Calculated properties

[HSE06 ΔSCF on r2SCAN+rVV10 geometries] low-cristobalite SiO₂ (101) facet terminated by single silanols at 4.9/nm², C atom (in a molecule with no bond to the surface; bonded to 3 H and O) of intact adsorbed MeOH, 0.61 nm⁻² coverage (remark: its lab check passed, but had no case like this): C 1s XPS peak position on a binding-energy scale zeroed at the adsorbate-free surface's vacuum level and calibrated with one measured line = 292.73 eV
[HSE06] IGZO in No. 10, Hg on the Ga site (Hg_Ga), Ga and Zn ordered in rows, charge 0, spin 1/2, about Cs symmetry, nucleus: O with 1 Ga at 1.85 Å, 2 Zn at 1.95 to 2.18 Å and 1 Hg at 2.21 Å, 2.88 Å from the atom with the most spin, mean of 2 alike: ¹⁷O A-tensor eigenvalue of smallest magnitude = 0.14 MHz, intermediate-magnitude principal value of the ¹⁷O hyperfine tensor = 0.30 MHz, ¹⁷O principal hyperfine coupling constant (largest in magnitude) = -52.4 MHz, core contribution to the ¹⁷O Fermi contact term = 14.8 MHz